Computed values

Fe4CoGe2 (space group R-3m)
functional: r2SCAN
ω$_{p}$: 5.39 eV
rms band velocity at the Fermi level: 5.11 ×10⁵ m/s
resistivity–mean free path product (ρλ): 10.9 ×10⁻¹⁶ Ω m²
ω$_{p}$,min: 4.85 eV
maximum plasma frequency: 5.64 eV
ρ × λ (best axis): 9.59 ×10⁻¹⁶ Ω m²

ZnRbI$_{3}$ (space group Cmc2$_{1}$, no. 36)
functional: HSE06
calculated minimum direct energy gap: 4.06 eV
calculated band-gap energy (incl. SOC): 3.77 eV
calculated min. direct gap (incl. SOC): 3.77 eV

Sr5Mo2N7 (space group P-1)
functional: r²SCAN shifted to the HSE06 gap
calculated absorption onset relative to the band gap: 0.21 eV
energy at which direct absorption first reaches 10 per micrometre: 3.63 eV
direct optical absorption coefficient α at λ = 589 nm: 0.10 per μm
ideal solar cell efficiency η (thickness L = 0.5 μm, direct absorption): 15.0 %

VWMo4 (space group Cmmm)
functional: r2SCAN
E$_{f}$: -0.08 eV atom⁻¹